{"compound": "amorphous InGaZnO₄ quenched at 270 K/ps", "system": "Ga atom (bonded to 5 O; 2.58 Å from the defect) at interstitial H (charge -1; as a hydroxyl; nearest metals Ga at 2.2 Å, Ga at 2.3 Å, Ga at 2.6 Å, Zn at 2.7 Å and Ga at 2.8 Å)", "method": "LAK on r2SCAN geometries", "remark": "such values missed their lab check; a learned potential made the glass; metals trap two of the electrons, and in HSE06 such forms are almost never as stable as charge +1; includes a lasting rearrangement of the glass", "⁷¹Ga QCC (C_Q) [MHz]": -21.7}